First-principles data

[ωB97X-D3(BJ)] the transition state of the gas-phase reaction SiCl3(CH2CH2CH3) + Si(OH)(OSiH3)3 → SiCl2(OH)(CH2CH2CH3) + SiCl(OSiH3)3, singlet path; second reactant: a molecular model of a lone silanol; surface modeled: silica: breaking Si–Cl bond length = 2.78 Å, Si-Cl Mayer bond order (breaking bond) = 0.24, breaking Si–O bond length = 1.82 Å, Si-O Mayer bond order (breaking bond) = 0.69, incipient Si–O bond distance = 1.73 Å, Mayer bond order of the forming Si-O bond = 0.90
[transition-state theory on r²SCAN+rVV10 (no better than guessing on published processes)] bare W(110) versus amorphous SiO2 with 4.1 OH per nm², initial uptake of tetrakis(ethylmethylamido)hafnium after the inhibitor bis(dimethylamino)dimethylsilane (100 Pa; a layer with a one-molecule gap in each cell wherever it stays), precursor at 10 Pa (remark: this method missed its lab check on sticking probabilities; first steps on ideal surfaces, not a film's selectivity; one patch of a glass that a learned potential made; the slab has a lower form; this approach missed its lab check on selectivity; uptake on SiO2 may be too high): base-10 logarithm of the uptake rate on W(110) relative to SiO₂ at 150 °C = 0.6, base-10 logarithm of the uptake rate on W(110) relative to SiO₂ at 250 °C = 1.8, base-10 logarithm of the uptake rate on W(110) relative to SiO₂ at 350 °C = 2.6
[RPBE//rev-vdW-DF2] *RhH(PF₃)₂ + *H → *Rh(PF₃)₂ + *H₂ on the mixed Al/Rh-terminated RhAl(110) surface (remark: a much lower path may exist; only an estimate, as no saddle converged): E_act vs. separately adsorbed reactants = 1.65 eV
[DD-r²SCAN] Si, Ga_Si-Pt_Si complex, total magnetic moment 0 μB for q = +1 and 1 μB for q = 0 (remark: such values missed their lab check): free-to-bound emission linewidth at 0 K (electron capture in charge state +1) = 0.10 eV, emission bandwidth at 0 K for hole capture by a center of charge 0 = 0.09 eV
[r²SCAN+rVV10] non-crystalline SiC hydrogenated to 42 at.% H (cell formula Si₄₀C₄₄H₆₀), one H2O molecule, saddle-point configuration at the limiting constriction of one cell, centered 1.4 Å from the nearest atom of the unperturbed glass matrix, minimum contact distance 1.45 Å (H to H) (remark: the glass is a bond-switching model): highest harmonic normal-mode frequency of the gas species with the glass network fixed = 3760 1/cm, harmonic vibrational frequency of the guest's 2nd highest mode with the glass atoms frozen = 3540 1/cm, 3rd highest guest harmonic frequency in the frozen-host approximation = 1550 1/cm, 4th highest harmonic normal-mode frequency of the gas species with the glass network fixed = 500 1/cm, 5th highest harmonic normal-mode frequency of the gas species with the glass network fixed = 430 1/cm, 6th highest harmonic normal-mode frequency of the gas species with the glass network fixed = 270 1/cm
[r²SCAN-D4//ωB97X-D3(BJ)] the gas-phase dissociative electron attachment e⁻ + Rh(hfac) → Rh⁻ + hfac, hfac: hexafluoroacetylacetonato (remark: not checked against measurements; a ground state's spin is unsure; an atom's spin-orbit lowering may be too small): thermochemical threshold at 0 K = 2.76 eV
[transition-state theory on r²SCAN+rVV10] bare W(110) slab, reaction [C5H7O2]* + Ru(tmm)(CO)3 → [C5H7O2]Ru(tmm)(CO)2* + CO (Ru(tmm)(CO)3 = tricarbonyl(trimethylenemethane)ruthenium) at a full inhibitor layer of acetylacetone (enol) (bound by Hacac → C5H7O2* + ½ H2; 2.7 per nm²), lateral cell area 1.48 nm², under 10 Pa of gas (remark: not checked against measurements; with estimated vibrations): Arrhenius activation energy for product desorption into the gas phase at 250 °C = 2.06 eV, log10 of the attempt frequency for desorption of the volatile product in s⁻¹ at 250 °C = 17.2, log10(k_des/s⁻¹) of the gaseous product at 250 °C = -2.6
[r2SCAN] wurtzite GaN with Y on 33.3% of the cation sites, (0001) film at +1% biaxial strain, one quasi-random Ga32Y16N48 cell (remark: not checked against measurements): ε_⊥(0) relative to c at fixed strain = 11.93, ε_33^S (static) = 16.00
[HSE06 (relaxed in HSE06)] interstitial O in amorphous In-Zn oxide (In:Zn = 5:1), at a site where it rests at charge 0 as a peroxide ion, with O bonded to Zn at 2.05 Å, In at 2.30 Å, In at 2.37 Å, and O bonded to In at 2.12 Å, In at 2.23 Å, In at 2.39 Å, Fermi level at the conduction band minimum, against ½O2 (remark: a learned potential made the glass; not checked against measurements, and a related check on crystals missed; one site in one model): formation energy in charge state 0 = 1.12 eV, formation energy in charge state -2 = -0.04 eV
[LAK + Boltzmann transport with a constant mean free path] Nb₅Ge₃B (#193), DFT-r2SCAN optimised crystal structure (remark: not checked against measurements): three-axis average of the transverse orbital MR at a field-mean free path product of 100 T nm = 4.4 %, three-axis average of the transverse orbital MR at a field-mean free path product of 1000 T nm = 86 %, orbital contribution to the longitudinal magnetoresistance at Bλ = 100 T nm, averaged over x, y and z = 2.2 %, orbital contribution to the longitudinal magnetoresistance at Bλ = 1000 T nm, averaged over x, y and z = 29 %
[r²SCAN-D4//ωB97X-D3(BJ)] the gas-phase dissociation WO2Cl2 → WOCl2 + O (remark: not checked against measurements; a ground state's spin is unsure): BDE at 0 K = 7.33 eV
[PBEsol ΔSCF on r²SCAN+rVV10 geometries] Mo(110) (clean surface), Cl atom (in Cl2Ti; bonded to Ti, and to Mo of the surface; one of 2 alike) of reacted TiCl4 (split into Cl2Ti (on Mo) and 2 × Cl (on Mo)), surface concentration Γ = 0.89 nm⁻² (remark: not checked against measurements; other products may be lower): Cl 2p3/2 core-level shift (CLS) from Cl bound to Ti in gas-phase TiCl₄ after conversion to the vacuum scale by adding the adsorbate-free surface's work function = -2.29 eV